| compound | space group | functional | result |
|---|---|---|---|
| Al2ZnTe2Se2 | C2 | r2SCAN+rVV10 | mean phonon frequency (Zn) 136 cm-1; mean phonon frequency (Al) 298 cm-1; mean phonon frequency (Te) 111 cm-1; mean phonon frequency (Se) 144 cm-1 |
| Mn3Sr2Sb2O2 | I4/mmm | DFT-r2SCAN | mean phonon frequency (Sr) 120 cm-1; mean phonon frequency (Mn) 170 cm-1; mean phonon frequency (Sb) 119 cm-1; mean phonon frequency (O) 293 cm-1 |